First-principles data

Reacted SiH3(NEt2) (split into C4H11NSi (on Ir and O), OH (with O from the slab, with no bond to the surface) and H (on Ir)) on Ir(111), with a quarter layer of O in fcc hollows (2×2) (coverage 0.98 per nm²) was studied in r²SCAN on r²SCAN+rVV10 geometries (remark: other products may be lower), where its work function with the adsorbate equals 4.80 eV.

a dangling bond on a Si atom bonded to three N, with F added, near the interface of Si₃N₄ on the polar orientations of Al₀.₂₅Ga₀.₇₅N (interface 2, Al₀.₂₅Ga₀.₇₅N (000-1) (N face)/amorphous Si₃N₄, d = 1.0 Å into the Si₃N₄) was studied in HSE06 (remark: one site in one model), where its net spin moment (charge state +2) equals 0.00 μB, its length of the F atom's shortest bond, to Si (charge state +2) equals 1.603 Å and its intrinsic atomic orbital (IAO) charge of the F atom (charge state +2) equals -0.52 e.

CH2CCHC(CH2)O adsorbed on Al/Cu-terminated η2-CuAl(001) (axes b < c < a) was studied in optB88-vdW//rev-vdW-DF2 (remark: the same calculation in rev-vdW-DF2 missed its lab check), where its formation energy (against CH4(g), H2O(g) and H2(g)) equals 4.20 eV.

Within HSE06, the vacancy-As pair (VN–AsN) in GaN (μ_tot(q = +2) = 1 μB, μ_tot(q = +1) = 0 μB) (remark: one charge is never the lowest (negative U); such values missed their lab check) is found to have a relaxation energy (charge +2, from the geometry of charge +1) of 0.61 eV, a Huang Rhys factor (charge +2, from the geometry of charge +1) of 24, an effective phonon energy (charge +2, along the +2/+1 configuration coordinate) of 20 meV, a relaxation energy (charge +1, from the geometry of charge +2) of 0.79 eV, a Huang Rhys factor (charge +1, from the geometry of charge +2) of 28 and an effective phonon energy (charge +1, along the +2/+1 configuration coordinate) of 25 meV.

Within HISS, phosphorus on the indium site near the Al₂O₃/InP(001) interface (In-terminated InP) (3.0 Å into the InP from interface 1, the upper cation-terminated (001) face of InP against Al2O3, at a site bonded to 4 P, Fermi level at the VBM of InP, against black P and tetragonal In) (remark: one site in one model; includes a wider rearrangement of the stack; not converged with the cell's size; a hybrid's energy for a metal is a doubtful reference; not checked against measurements) is found to have a formation energy (charge 0) of 2.42 eV.

Within HSE06-D3(BJ)//r²SCAN+rVV10 with a CCSD(T) cluster correction, the etch step (*N)2(*NH)SnF + HF(g) + H2O(g) → (*N)2SnF2···*NH2 + H2O(g) (HF adding across the Sn-N back bond (to *NH), with H2O as the proton's relay; Sn in place of the reacting Si atom) on β-Si3N4(0001) with 6.0 NH2 and 6.0 NH per nm² (1.50 nm² cell) (remark: not checked against measurements) is found to have a co-adsorption energy of both molecules before reaction (negative if bound) of -1.36 eV.

Within r²SCAN on HSE06 geometries, the H-N pair (Hᵢ–N_O) in cubic Y₂O₃ in Ia-3 (charge +1, spin 1/2, about C1 symmetry, nucleus: Y with 5 O at 2.19 to 2.29 Å, 1 H at 2.43 Å and 1 N at 2.44 Å, 2.44 Å from the atom with the most spin) (remark: this charge is never the stable one; the isotropic part lacks core polarization) is found to have an isotropic ⁸⁹Y hyperfine coupling a of -18.2 MHz and an axial ⁸⁹Y hyperfine coupling b (A∥ = a + 2b) of -8.31 MHz.

Interstitial Fe in monoclinic ZrO2 in P21/c (charge +3, 3 unpaired electrons, no free-carrier scattering, averaged over directions) was studied in r²SCAN + T-matrix and Boltzmann transport (remark: this method missed its lab check on dopants that give free carriers; the defect's scattering is probably a little low; leaves out scattering by the defect's spin or reorientation; the host's anharmonic force constants fit less well than usual), where its threshold defect concentration (lowering the lattice thermal conductivity at 300 K by 10%) equals 4.3e+19 cm⁻³ and its threshold defect concentration (lowering the lattice thermal conductivity at 300 K by 50%) equals 6.6e+20 cm⁻³.

Within r²SCAN on HSE06 geometries, a P-on-In antisite (PIn) in InP (charge +1, spin 1/2, about C3v symmetry, nucleus: P with 4 P at 2.28 to 2.61 Å, part of the defect, 2.61 Å from the atom with the most spin) (remark: its structure isn't quite that of the measured centre) is found to have a net spin on the atom (in its Voronoi cell) of 0.158 electrons.

Within r²SCAN, B bound to the Mo vacancy in MoP in P-6m2 (B coordinated by 3 P and 3 Mo) is found to have a Bader charge of B of -0.07 e and a Bader volume of B of 7.7 Å³.

Co on a lattice site (CoC) in diamond (C) (charge -1, spin 1, about C3v symmetry, nucleus: C with 3 C at 1.51 to 1.52 Å and 1 Co at 1.76 Å, 1.76 Å from the atom with the most spin) was studied in DD-PBE0 on HSE06 geometries, where its isotropic ¹³C hyperfine coupling a equals -17.8 MHz, its axial ¹³C hyperfine coupling b (A∥ = a + 2b) equals -1.60 MHz and its net spin on the atom (in its Voronoi cell) equals -0.037 electrons.

Within r²SCAN molecular dynamics, one impact of a neutral 25 eV Ne atom on Si(100)-(2×1), with one Br on each dimer atom (incident along the normal, aimed at a point 0.1 Å from the highest Si atom, on a line that passes 0.77 Å from Br 2.1 Å above the top and 0.10 Å from Si at the top, slab at 0 K) (remark: one trajectory, not a mean) is found to have a greatest depth of the Ne (below the host's highest atom, negative above it) of -2.81 Å, a closest approach of the projectile to any Br atom of 1.40 Å, a closest approach of the projectile to any Si atom of 2.93 Å, a greatest recoil energy of any of the slab's Si atoms of 0.72 eV and a greatest recoil energy of any of the slab's Br atoms of 8.43 eV.

Within r²SCAN, interstitial Cl in TiAlN2 in I41/amd (another low site, Cl takes a site of N and pushes that atom out, Cl next to 3 Al and 3 Ti and 5 N, host N displaced off the lattice sites, 0.10 Å from the nearest ideal N site) (remark: not checked against measurements; the small cell strains the interstitial, raising its energy) is found to have a relative energy (above r2SCAN's most stable site, which has Cl next to 3 Al and 3 Ti and 5 N, host N displaced off the lattice sites; without zero-point energy) of 0.04 eV.

Within HSE06 ΔSCF, an O atom (bonded to 2 Si at 1.59 to 1.67 Å with an angle of 139°; 3.5 Å from the defect's centre; 0.8 Å into the amorphous SiO2 from the Si/SiO2 interface at the channel's lower face) at a Si dangling bond (backed by three Si) (charge -1; 0.4 Å into the Si from the Si/SiO2 interface at the channel's lower face) in a stack of ZrO₂/SiO₂/Si(001) (remark: atoms' shifts narrowly missed their lab check; one small model of the interface) is found to have a core-level O 1s binding-energy shift (relative to the same atom without the defect) of -0.49 eV.

Within RPBE + harmonic transition-state theory, Brᵢ migration in Ni in Fm-3m (ferromagnetic host exposed to Br₂ at 1 bar, treated as a dilute solid solution with no compound phases) (remark: not checked against measurements; the small cell strains the interstitial, raising its energy; the small cell strains the saddle, raising its energy) is found to have a log10 of the permeability in atoms/(m s) (100 °C) of -73.7, a log10 of the permeability in atoms/(m s) (400 °C) of -33.1 and a log10 of the permeability in atoms/(m s) (800 °C) of -14.2.

An interstitial Ar atom (Arᵢ) in trigonal NbLiO₃ (growth conditions chosen to minimise the dopant's formation energy, Ar chemical potential 0 eV referenced to the element) was studied in r²SCAN with HSE06 band edges (remark: a lower state may be missing; the guest may have taken a host atom's site; not checked against measurements), where its formation energy with Fermi level at valence band top (charge +4) equals -1.94 eV, its formation energy with Fermi level at valence band top (charge +3) equals -0.61 eV, its formation energy with Fermi level at valence band top (charge +2) equals 0.92 eV, its formation energy with Fermi level at valence band top (charge 0) equals 4.67 eV and its formation energy with Fermi level in mid gap equals 4.67 eV.

Within harmonic transition-state theory on rev-vdW-DF2, the SiH₃N(CH₃)₂* → N(CH₃)₂* + SiH₃* step on Si-terminated TaSi₂(10-12) already holding 7.9 CH₃* per nm² (in-plane cell area 1.53 nm²) (remark: this method missed its lab check on clean surfaces' barriers; the layer has a lower arrangement that the search missed; the saddle has no imaginary mode on a rigid slab; the surface itself rearranges; the layer rearranges into a higher form than its reference, and a lower one may exist; may be too fast, as any rise to the separated fragments isn't counted) is found to have a log10 of the reaction probability per collision from the gas (300 °C, if the layer doesn't block it) of -15.3.

Within r²SCAN, Er on Mg's site in MgZnO2 in Pmc21 (an ordered alloy) is found to have a Bader charge of the Er atom (defect charge +1) of 2.10 e.

H migration by the interstitial mechanism in HfB2 in P6/mmm (at the highest saddle for diffusion within the (001) plane, H next to 2 B) was studied in r²SCAN, where its Bader charge of H equals -0.69 e and its Bader volume of H equals 3.6 Å³.

Within r²SCAN, an O atom (bonded to 2 In and 2 Zn; 3.23 Å from the defect) at an O vacancy holding two H (charge 0; as two H on metals; the missing O was bonded to 2 In and 2 Zn; nearest metals In at 2.1 Å, Zn at 2.2 Å, Zn at 2.4 Å, In at 2.8 Å and Zn at 3.0 Å) in amorphous oxide of In and Zn in the atomic ratio 1:2 (remark: such values missed their lab check; a learned potential made the glass; includes a lasting rearrangement of the glass) is found to have a quadrupole coupling C_Q of ¹⁷O of 2.02 MHz and a field-gradient asymmetry η of 0.64.

Within LAK ΔSCF on r²SCAN geometries, a Ga atom (with a share of the trapped electrons; neighbours O at 1.84, 1.97 and 2.02 Å; nearest metal Zn at 2.33 Å; 2.67 Å from the defect) at interstitial H (charge -1; as a hydroxyl; nearest metals Zn at 2.4 Å, Zn at 2.4 Å, Zn at 2.5 Å, Zn at 2.6 Å and Ga at 2.7 Å) in amorphous oxide of Ga and Zn in the atomic ratio 1:1 (remark: not checked against measurements; a learned potential made the glass; metals trap two of the electrons; includes a lasting rearrangement of the glass; without the cell's charged background, about 0.2 eV higher per unit of positive charge) is found to have a core-level Ga 2p binding-energy shift (relative to its element's mean in the defect-free film) of -0.82 eV.

hydrolysis of the Si–N bond in the silicon nitride cluster model SiF₃-NHSiH₃ by water in aqueous solution (associative reaction in pure water with 6 more waters included explicitly) was studied in ωB97M-V/SMD//B3LYP-D4 (remark: this method missed its lab check; the change with temperature is unreliable; rough, as its top isn't a saddle; ωB97M-V's Si-N barriers are far below those from measured etch rates), where its Gibbs energy barrier at 80 °C (largest rise from the reactants or any minimum reached first) equals 34.3 kJ/mol, its log10 of the Eyring rate per bond in s⁻¹ (80 °C, in pure water) equals 7.8, its Gibbs energy barrier at 160 °C (largest rise from the reactants or any minimum reached first) equals 46.7 kJ/mol and its log10 of the Eyring rate per bond in s⁻¹ (160 °C, in pure water) equals 7.3.

Within r²SCAN + T-matrix, a Co-on-Si substitution (CoSi) in 4H-SiC (4H phase, h site of the Si sublattice, -2 charge state, spin moment 3 μB) (remark: not checked against measurements; the defect's scattering is probably a little low; a charged defect's resonance can depend on the cell's size; leaves out scattering by the defect's spin or reorientation) is found to have a lowest resonant phonon-scattering frequency (sharp or broad, from the scattering phase shifts) of 6.0 THz.

a free-standing (001) film of 6 cation layers cut from polar orthorhombic (Pca21) Hf0.5Zr0.5O2 (polar axis c, Hf and Zr in alternate planes, 1×2 cell, with 2 × (OH⁻ added on the positive face and H⁺ added on the negative face), doped with 1 Zn for Hf and 1 O vacancy per 53 Å² cell, dopants in the outermost cation layer at the polarization's negative face) was studied in PBEsol on r²SCAN+rVV10 geometries (remark: the same calculation in r2SCAN+rVV10 missed its lab check; includes a lasting rearrangement of the host; the doped film is only metastable with the dopants in the middle; includes a rearrangement of a face with the dopants in the middle), where its segregation energy from the film's middle (negative if favorable) equals -1.292 eV per Zn.

Within RPBE, diffusion of the pair of substitutional Sn and a vacancy on Al sites along the (112)[1-10] symmetric tilt grain boundary in θ-CuAl2 (remark: not checked against measurements; a lower path may exist) is found to have a migration barrier (along [1-10]) of 1.29 eV, a migration barrier (along [11-1]) of 1.29 eV, a migration barrier in the easiest direction minus the bulk's of 0.56 eV and a migration barrier in the easiest direction minus the bulk's, plus the segregation energy of -0.50 eV.

Within binary-encounter-Bethe (BEB) theory on G0W0 levels//ωB97X-D3(BJ), gaseous AlMe3(NH3) (name: amminetrimethylaluminium) (remark: not checked against measurements) is found to have a total electron-impact ionization cross section at 70 eV of 17.1 Å², a total electron-impact ionization cross section at 100 eV of 16.3 Å², a total electron-impact ionization cross section at 200 eV of 12.5 Å², a total electron-impact ionization cross section at 500 eV of 7.14 Å² and a total electron-impact ionization cross section at 1000 eV of 4.28 Å².

the reaction HCl* → Cl* + H* on Rh(211) precovered with 5.6 Cl per nm² (1.07 nm² cell) was studied in RPBE//rev-vdW-DF2, where its reverse activation barrier from the separately adsorbed products equals 0.50 eV.

An O atom (bonded to 1 O at 1.44 Å, 1 In at 2.13 Å and 1 Hf at 2.34 Å; bonded to the added In; 1.3 Å into the amorphous HfO2 from the interface) at In on Hf's site (charge +1; 0.6 Å into the amorphous HfO2 from the interface) in a stack of amorphous HfO2 on amorphous InGaZn4O7 was studied in PBEsol ΔSCF on HSE06 geometries (remark: atoms' shifts narrowly missed their lab check; one small model of the interface; includes a wider rearrangement of the stack), where its core-level O 1s binding-energy shift (relative to the mean line inside the amorphous HfO2 without the defect) equals 2.31 eV, its initial-state part of the O 1s shift (relative to the mean line inside the amorphous HfO2 without the defect) equals 2.38 eV and its final-state (screening) part of the O 1s shift (relative to the mean line inside the amorphous HfO2 without the defect) equals -0.07 eV.

Within DLPNO-CCSD(T)/CBS//B3LYP-D4 plus ωB97M-V/SMD solvation, the aqueous cleavage of the In-P bond of In(OH)2(H2O)-PH2 (a cluster model of InP) by OH⁻ (1 further explicit water, etchant at 1 mol/L, hydrolysis) (remark: this method missed its lab check; the change with temperature is unreliable; the metal has fewer neighbors than in many solids, so may react far more easily than its film; the metal may hold too few waters; with so few waters the barrier may be far off; ωB97M-V's barriers on metals are below measured ones) is found to have a log10 of the Eyring rate per bond in s⁻¹ (80 °C, 1 mol/L of etchant) of -2.7.

Within ωB97M-V/SMD//B3LYP-D4, the aqueous cleavage of the Ta-O bond of TaO(OH)2-OTaO(OH)2 (a cluster model of Ta2O5) by HO2⁻ (keeping its O-O bond) (3 further explicit waters, etchant at 1 mol/L, a path on which the metal first binds the new group) (remark: this method missed its lab check; the metal has fewer neighbors than in many solids, so may react far more easily than its film; the metal may hold too few waters; ωB97M-V's barriers on metals are below measured ones; forms with a further bridge, which can be much lower, were left out) is found to have a Gibbs energy barrier at 25 °C (largest rise from the reactants or any minimum reached first) of 69.3 kJ/mol and a log10 of the Eyring rate per bond in s⁻¹ (25 °C, 1 mol/L of etchant) of 0.7.

Within harmonic transition-state theory on r²SCAN+rVV10//rev-vdW-DF2, Ta(NH₂)Br₅* → TaBr₅* + NH₂* on the N-terminated ε-TaN(10-11) surface (remark: the same calculation in rev-vdW-DF2 missed its lab check on barriers; the path may rise further; only an estimate, as no saddle converged; a reactant or product has no intact minimum; further bonds break past the saddle) is found to have a log10 of the forward rate constant in s⁻¹ (200 °C) of 5.9, a log10 of the forward rate constant in s⁻¹ (300 °C) of 7.0 and a log10 of the forward rate constant in s⁻¹ (400 °C) of 7.7.

an As_2O≡Ga• centre near the interface of Al₂O₃ on cation-terminated In₀.₅Ga₀.₅As(001) (0.5 Å into the In0.5Ga0.5As from interface 1, the upper cation-terminated (001) face of In0.5Ga0.5As against Al2O3, total charge 0, reaction: Ga-H + H′2 → Ga-H′ + HH′) was studied in HSE06 + transition-state theory with a kT/h prefactor (remark: one path at one site in one model; not checked against measurements), where its log10 of the zero-point-corrected forward rate per second (at 125 °C) equals -3.8, its log10 of the zero-point-corrected forward rate per second (at 400 °C) equals 3.3, its log10 of the zero-point-corrected reverse rate per second (at 125 °C) equals -2.9 and its log10 of the zero-point-corrected reverse rate per second (at 400 °C) equals 3.8.